Crystal & Symmetry & System & Theory & Result \\
\hline
GdScO3 & Pnma & under uniaxial strain of +2% in the [100] direction & HSE06 & lowest ω_opt(Γ) (< 0 if imaginary) 82.66 cm^-1 \\
Ga5NP3As & Imm2 & - & PET-OMAD-S (machine-learned potential) & lowest ω_opt(Γ) (< 0 if imaginary) 63.83 cm^-1; mean phonon thermal conductivity κph at a temperature of 300 K 17.20 W/mK; average lattice thermal conductivity of the isotopically pure crystal at 300 K 17.54 W/mK \\